r2SCAN+rVV10 with HSE06 band edges gives cubic SrTe(100)/eulytine-type Bi4Ge3O12(100) a valence offset (film less substrate) of 2.62 eV and a conduction offset (film less substrate) of 0.233 eV.